Computed values

When KAsOF2 (space group Pnma) (temperature: 300) is calculated with Boltzmann equation in PET-MAD, on a structure that the potential relaxed and DFT didn't, the average phonon linewidth as a percentage of frequency at 300 K from a BTE calculation with a machine learning potential (MLP) is 10.75 %.
When NaPt3O6 (space group No. 65) is calculated with DFT-r2SCAN (remark: the magnetic order is undecided), the site magnetic moment (max.) is 0.19 μ_B, the saturation magnetisation μ_0M_s is 0.06 T, the absolute DOS spin polarization at E_F is 51 % and the energy gain of the FM state over the most stable alternative spin configuration is 0.0 meV per magnetic atom.